First-principles data

When a S–N defect pair (S(O)–N(O)) in alpha-quartz O₂Si (P3₂21) (charge 0, spin 1/2, about C1 symmetry, nucleus: Si with 2 O at 1.61 to 1.62 Å, 1 N at 1.68 Å and 1 S at 2.09 Å, 1.68 Å from the atom with the most spin) is calculated with PBEsol on HSE06 geometries (remark: the isotropic part lacks core polarization), the isotropic ²⁹Si hyperfine coupling a is 30.6 MHz and the axial ²⁹Si hyperfine coupling b (A∥ = a + 2b) is -0.93 MHz.
When a Ru dopant on a Si site in 4H-CSi (4H polytype, charge +1, spin 1/2, on the hexagonal site of Si, about C1 symmetry, nucleus: Si with 4 C at 1.87 to 1.92 Å, 3.1 Å from the atom with the most spin) is calculated with HSE06 (remark: sensitive to the k-mesh; the isotropic part lacks core polarization), the isotropic ²⁹Si hyperfine coupling a is -31.4 MHz and the axial ²⁹Si hyperfine coupling b (A∥ = a + 2b) is -4.00 MHz.
We ran HSE06 on Al on Si's site next to Si on Hf's site in HfSiO4 (I41/amd) (charge 0, spin 1/2, about C1 symmetry, nucleus: Si with 4 O at 1.57 to 1.64 Å, 2.77 Å from the atom with the most spin) (remark: a lower, rearranged state exists; the isotropic part lacks core polarization) and found that its isotropic ²⁹Si hyperfine coupling a is 16.4 MHz and its axial ²⁹Si hyperfine coupling b (A∥ = a + 2b) is 0.60 MHz.
When a vacancy–vacancy defect pair (v(Si)–v(Ge)) in zincblende GeSi (an ordered alloy, charge +1, spin 1/2, about Cs symmetry, nucleus: Si with 4 Ge at 2.40 Å, 11.8 Å from the atom with the most spin) is calculated with r2SCAN on HSE06 geometries (remark: rough, as it's sensitive to the k-mesh; the isotropic part lacks core polarization), the isotropic ²⁹Si hyperfine coupling a is -12.4 MHz and the axial ²⁹Si hyperfine coupling b (A∥ = a + 2b) is -1.12 MHz.
We ran DD-PBE0 on HSE06 geometries on Cl at an interstitial site in Si (charge 0, spin 1/2, about C2 symmetry, nucleus: Si with 4 Si at 2.36 Å, 5.04 Å from the atom with the most spin, mean of 2 alike) (remark: the cell is far too small for this state; sensitive to the k-mesh; rough, as it's sensitive to the k-mesh; the isotropic part lacks core polarization) and found that its isotropic ²⁹Si hyperfine coupling a is -14.0 MHz and its axial ²⁹Si hyperfine coupling b (A∥ = a + 2b) is -0.20 MHz.
When a vacancy–F defect pair (v(Zr)–F(O)) in zircon (O₄SiZr) (charge 0, spin 1/2, about C1 symmetry, nucleus: Si with 4 O at 1.60 to 1.69 Å, 1.69 Å from the atom with the most spin) is calculated with HSE06 (remark: this charge is never the stable one; the isotropic part lacks core polarization), the isotropic ²⁹Si hyperfine coupling a is 32.9 MHz and the axial ²⁹Si hyperfine coupling b (A∥ = a + 2b) is -0.99 MHz.
When Ir at an interstitial site in β-N₄Si₃ (charge +1, spin 1, about S6 symmetry, nucleus: Si with 4 N at 1.71 to 1.76 Å, 2.81 Å from the atom with the most spin, mean of 6 alike) is calculated with r2SCAN on HSE06 geometries (remark: the isotropic part lacks core polarization), the isotropic ²⁹Si hyperfine coupling a is 0.74 MHz and the axial ²⁹Si hyperfine coupling b (A∥ = a + 2b) is -0.52 MHz.
When a Si–Si defect pair (Si(Y)–Si(Y)) in cubic O₃Y₂ (charge +1, spin 1/2, on the Y site with 6 O at a mean 2.28 Å and the Y site with 6 O at a mean 2.28 Å, about C1 symmetry, nucleus: Si with 4 O at 1.65 to 1.70 Å, part of the defect, 3.63 Å from the atom with the most spin) is calculated with PBEsol on HSE06 geometries (remark: this charge is never the stable one; the isotropic part lacks core polarization), the isotropic ²⁹Si hyperfine coupling a is -4.89 MHz and the axial ²⁹Si hyperfine coupling b (A∥ = a + 2b) is -0.17 MHz.
We ran r2SCAN on HSE06 geometries on a Si–Mg defect pair (Si(Hf)–Mg(Hf)) in HfO₄Zr (Pc) (polar orthorhombic phase, Hf and Zr in alternate (001) planes, charge -1, spin 1/2, about C1 symmetry, nucleus: Si with 4 O at 1.60 to 1.69 Å and 1 Zr at 2.94 Å, part of the defect, 3.24 Å from the atom with the most spin) (remark: this charge is never the stable one; the isotropic part lacks core polarization) and found that its isotropic ²⁹Si hyperfine coupling a is 2.57 MHz and its axial ²⁹Si hyperfine coupling b (A∥ = a + 2b) is -0.39 MHz.
When a vacancy–Si defect pair (v(B)–Si(B)) in hexagonal BN (at the measured lattice, charge -3, spin 1/2, about C1 symmetry, nucleus: Si with 3 N at 1.69 to 1.80 Å, part of the defect and with the most spin) is calculated with PBEsol on HSE06 geometries (remark: the isotropic part lacks core polarization), the isotropic ²⁹Si hyperfine coupling a is -642 MHz and the axial ²⁹Si hyperfine coupling b (A∥ = a + 2b) is -53.4 MHz.
When a P–B defect pair (P(Si)–B(Si)) in sinoite (N₂OSi₂) (charge -1, spin 1/2, about C1 symmetry, nucleus: Si with 1 O at 1.63 Å and 3 N at 1.71 to 1.74 Å, 3.16 Å from the atom with the most spin) is calculated with HSE06 (remark: this charge is never the stable one; the isotropic part lacks core polarization), the isotropic ²⁹Si hyperfine coupling a is -60.9 MHz and the axial ²⁹Si hyperfine coupling b (A∥ = a + 2b) is -3.58 MHz.
We ran r2SCAN on HSE06 geometries on Ge on La's site next to Si on La's site in hexagonal La2O3 (P-3m1) (charge -1, spin 1/2, about C1 symmetry, nucleus: Si with 4 O at 1.62 to 1.68 Å and 1 La at 3.22 Å, part of the defect, 4.25 Å from the atom with the most spin) (remark: this charge is never the stable one; the isotropic part lacks core polarization) and found that its isotropic ²⁹Si hyperfine coupling a is -5.66 MHz and its axial ²⁹Si hyperfine coupling b (A∥ = a + 2b) is -0.33 MHz.